C6H12Li2O12S2 in P-1 by r²SCAN+rVV10 -> Li a-axis RMS displacement at 298 K 0.149 angstrom, root-mean-square displacement of lithium atoms along b at 298 K 0.144 angstrom, u_rms,∥c(Li, 298 K) 0.141 angstrom, H a-axis RMS displacement at 298 K 0.192 angstrom, root-mean-square displacement of hydrogen atoms along b at 298 K 0.176 angstrom, u_rms,∥c(H, 298 K) 0.174 angstrom
Ba₄Fe₂S₄I₅ in I4/m, #87 by r²SCAN+rVV10 -> u_rms,∥c(I, 298 K) 0.147 angstrom, √⟨u_⊥c²⟩ of I at 298 K 0.130 angstrom
Cs₂Cu₃TiF₁₂ in P2₁/c, #14 by DFT (r2SCAN) -> Cs a-axis RMS displacement at 298 K 0.188 angstrom, root-mean-square displacement of cesium atoms along b at 298 K 0.159 angstrom, u_rms,∥c(Cs, 298 K) 0.153 angstrom, Cu a-axis RMS displacement at 298 K 0.114 angstrom, root-mean-square displacement of copper atoms along b at 298 K 0.093 angstrom, u_rms,∥c(Cu, 298 K) 0.092 angstrom
AgPt2Se3 in P-3m1 by DFT (r2SCAN) -> u_rms,∥c(Ag, 298 K) 0.114 angstrom, √⟨u_⊥c²⟩ of Ag at 298 K 0.136 angstrom, u_rms,∥c(Pt, 298 K) 0.118 angstrom, √⟨u_⊥c²⟩ of Pt at 298 K 0.084 angstrom, u_rms,∥c(Se, 298 K) 0.121 angstrom, √⟨u_⊥c²⟩ of Se at 298 K 0.098 angstrom
CaRe₃(OH)₃S₄·3H₂O in P3̄, #147 by r²SCAN+rVV10 -> u_rms,∥c(Ca, 298 K) 0.107 angstrom, √⟨u_⊥c²⟩ of Ca at 298 K 0.103 angstrom, u_rms,∥c(Re, 298 K) 0.080 angstrom, √⟨u_⊥c²⟩ of Re at 298 K 0.083 angstrom, u_rms,∥c(O, 298 K) 0.135 angstrom, √⟨u_⊥c²⟩ of O at 298 K 0.138 angstrom
Sm₃WO₆(BO₃) in P6₃, #173 by DFT (r2SCAN) -> u_rms,∥c(Sm, 298 K) 0.066 angstrom, √⟨u_⊥c²⟩ of Sm at 298 K 0.067 angstrom, u_rms,∥c(W, 298 K) 0.057 angstrom, √⟨u_⊥c²⟩ of W at 298 K 0.059 angstrom, u_rms,∥c(B, 298 K) 0.074 angstrom, √⟨u_⊥c²⟩ of B at 298 K 0.071 angstrom
BeP2 in P41212 by DFT (r2SCAN) -> u_rms,∥c(Be, 298 K) 0.082 angstrom, √⟨u_⊥c²⟩ of Be at 298 K 0.084 angstrom, u_rms,∥c(P, 298 K) 0.073 angstrom, √⟨u_⊥c²⟩ of P at 298 K 0.070 angstrom
strontium dibromide in Pnma, #62 by r²SCAN+rVV10 -> Sr a-axis RMS displacement at 298 K 0.132 angstrom, root-mean-square displacement of strontium atoms along b at 298 K 0.129 angstrom, u_rms,∥c(Sr, 298 K) 0.131 angstrom, Br a-axis RMS displacement at 298 K 0.136 angstrom, root-mean-square displacement of bromine atoms along b at 298 K 0.144 angstrom, u_rms,∥c(Br, 298 K) 0.134 angstrom
Cd₂SnGeAs₄ in I4̄, #82 by r²SCAN+rVV10 -> u_rms,∥c(As, 298 K) 0.110 angstrom, √⟨u_⊥c²⟩ of As at 298 K 0.104 angstrom
LaGa₂ in P6/mmm, #191 by DFT (r2SCAN) -> u_rms,∥c(La, 298 K) 0.079 angstrom, √⟨u_⊥c²⟩ of La at 298 K 0.084 angstrom, u_rms,∥c(Ga, 298 K) 0.145 angstrom, √⟨u_⊥c²⟩ of Ga at 298 K 0.078 angstrom
BaCu₂Te₂ in Pnma, #62 by r²SCAN+rVV10 -> Te a-axis RMS displacement at 298 K 0.106 angstrom, root-mean-square displacement of tellurium atoms along b at 298 K 0.103 angstrom, u_rms,∥c(Te, 298 K) 0.096 angstrom
LaScTe3 in Pnma by r²SCAN+rVV10 -> La a-axis RMS displacement at 298 K 0.094 angstrom, root-mean-square displacement of lanthanum atoms along b at 298 K 0.121 angstrom, u_rms,∥c(La, 298 K) 0.129 angstrom, Sc a-axis RMS displacement at 298 K 0.099 angstrom, root-mean-square displacement of scandium atoms along b at 298 K 0.099 angstrom, u_rms,∥c(Sc, 298 K) 0.108 angstrom